DFT results

Q: What does HSE06 on r2SCAN geometries give for an O atom (bonded to 2 Ga and 1 Zn at 1.82 to 1.95 Å) in InGaZnO₄ (amorphous, low density, 4.75 g/cm³) (quenched, defect-free, sample ID 2) (remark: such values missed their lab check; a learned potential made the glass)?
A: The oxygen-17 quadrupolar coupling C_Q is 5.49 MHz.